Computed values

ZnYAl₄ [P-3m1, #164] was studied in SCAN, where its electronic DOS in a window of about ±0.4 eV centered on the Fermi energy equals 0.445 states/eV per atom. Within PBEsol, Ca₂Pt₅AuAl₄ [Cmmm, #65] (-0.75% uniaxial strain along [001]) (remark: doubtful) is found to have an electronic DOS in a window of about ±0.4 eV centered on the Fermi energy of 0.297 states/eV per atom. Within vdW-DF3-opt1, IrCuAl2 [Cmme] is found to have an electronic DOS in a window of about ±0.4 eV centered on the Fermi energy of 0.091 states/eV per atom. Within LDA, Pt₁₀SiGe [P-1, #2] (remark: doubtful: the cells may differ in a second way, such as a distortion that only some of them made, so their differences needn't come from the stated change) is found to have an electronic DOS in a window of about ±0.4 eV centered on the Fermi energy of 0.823 states/eV per atom. Within optB88-vdW, Ta2Mo2Se5Te3 [P3m1] is found to have an electronic DOS in a window of about ±0.4 eV centered on the Fermi energy of 0.427 states/eV per atom, a spin polarisation near the Fermi level of -0.59 % and a maximum local spin moment of 0.113 μB. Within LDA, In₄AuSbAs₄ [Imm2, #44] is found to have an electronic DOS in a window of about ±0.4 eV centered on the Fermi energy of 0.387 states/eV per atom. Pt₂Ni₂GeSi [P4mm, #99] was studied in HSE06, where its electronic DOS in a window of about ±0.4 eV centered on the Fermi energy equals 0.099 states/eV per atom. Within WC, Fe₃CoB₂ [Fmm2, #42] is found to have an electronic DOS in a window of about ±0.4 eV centered on the Fermi energy of 0.835 states/eV per atom, a spin polarisation near the Fermi level of -15.81 % and a maximum local spin moment of 1.985 μB. Within GFN1-xTB (tight binding), WSi₅C₆ [P3m1, #156] is found to have an electronic DOS in a window of about ±0.4 eV centered on the Fermi energy of 0.206 states/eV per atom. Au₃Cu [Pm-3m, #221] was studied in PBEsol, where its electronic DOS in a window of about ±0.4 eV centered on the Fermi energy equals 0.277 states/eV per atom. Nb₃Ir [Pm-3n, #223] was studied in PBEsol, where its electronic DOS in a window of about ±0.4 eV centered on the Fermi energy equals 0.763 states/eV per atom and its frequency of the highest optical mode at Γ in the computed cell equals 291.5 cm-1. LaPd₂As₂ [Fmmm, #69] was studied in PBEsol, where its electronic DOS in a window of about ±0.4 eV centered on the Fermi energy equals 0.357 states/eV per atom, its polycrystalline shear modulus in the Voigt-Reuss-Hill approximation equals 43.38 GPa, its Hill Young's modulus EH equals 116.1 GPa, its frequency of the highest optical mode at Γ in the computed cell equals 244.0 cm-1, its VRH Poisson's ratio equals 0.338 and its speed of sound (longitudinal, polycrystalline) equals 4.497 km s⁻¹. vanadium monosulfide [Pnma, #62] was studied in r2SCAN, where its electronic DOS in a window of about ±0.4 eV centered on the Fermi energy equals 0.828 states/eV per atom. Within PBEsol, CrAu₅ [Cmmm, #65] (-1.5% biaxial strain in the (001) plane) is found to have an electronic DOS in a window of about ±0.4 eV centered on the Fermi energy of 0.419 states/eV per atom, a frequency of the highest optical mode at Γ in the computed cell of 196.0 cm-1, a maximum local spin moment of 3.650 μB, an elastic strain energy of 2.625 meV per atom and a mean in-plane stress σ∥ (positive = tensile) of -1.930 GPa. Mn2Ru4Al3In3 [I4/mmm] was studied in r2SCAN+rVV10, where its electronic DOS in a window of about ±0.4 eV centered on the Fermi energy equals 0.441 states/eV per atom, its spin polarisation near the Fermi level equals -27.86 % and its maximum local spin moment equals 3.614 μB. InBi [F-43m] was studied in PBEsol, where its electronic DOS in a window of about ±0.4 eV centered on the Fermi energy equals 0.134 states/eV per atom, its polycrystalline shear modulus in the Voigt-Reuss-Hill approximation equals 14.53 GPa, its Hill Young's modulus EH equals 38.39 GPa, its stiffness matrix element C11 equals 48.18 GPa, its stiffness matrix element C12 equals 29.65 GPa and its stiffness matrix element C44 equals 19.64 GPa. Ta₃SnPb₂Se₆ [P-62m, #189] was studied in PBEsol, where its electronic DOS in a window of about ±0.4 eV centered on the Fermi energy equals 0.410 states/eV per atom, its frequency of the highest optical mode at Γ in the computed cell equals 279.7 cm-1 and its mixing energy relative to TaSnSe₂ and TaPbSe₂ in the P-6m2 structure equals 1.604 meV per atom. Ti2MnTl [P4/mmm] was studied in rSCAN, where its electronic DOS in a window of about ±0.4 eV centered on the Fermi energy equals 0.601 states/eV per atom. aluminum monotelluride [Fm-3m, #225] was studied in AM05, where its electronic DOS in a window of about ±0.4 eV centered on the Fermi energy equals 0.382 states/eV per atom. HfRh₂Zn [Immm, #71] was studied in HSE12, where its electronic DOS in a window of about ±0.4 eV centered on the Fermi energy equals 0.137 states/eV per atom. Within vdW-DF-cx, Al₃GaN₂As₂ [Cmm2, #35] is found to have an electronic DOS in a window of about ±0.4 eV centered on the Fermi energy of 0.166 states/eV per atom. Within HSE06, FeCo [Amm2, #38] (remark: doubtful: it relaxed to a cell whose proportions differ from the given one's by over 8%) is found to have an electronic DOS in a window of about ±0.4 eV centered on the Fermi energy of 0.313 states/eV per atom, a spin polarisation near the Fermi level of -32.68 %, a frequency of the highest optical mode at Γ in the computed cell of 292.8 cm-1, a maximum local spin moment of 3.266 μB and a mixing enthalpy (reference states: Co and Fe, both in space group P63/mmc) of -1029 meV per atom. In experiments on Fe0.5Co0.5 (alloy), the ordered moment is 2.9 μB (for Fe, neutron diffraction). Within HISS, Mg3Hf4Zr2N3 [P-1] is found to have an electronic DOS in a window of about ±0.4 eV centered on the Fermi energy of 0.361 states/eV per atom. Within PBEsol, NbRhBi [F-43m, #216] is found to have an electronic DOS in a window of about ±0.4 eV centered on the Fermi energy of 1.124 states/eV per atom, a spin polarisation near the Fermi level of 30.48 %, a frequency of the highest optical mode at Γ in the computed cell of 192.6 cm-1 and a maximum local spin moment of 0.633 μB.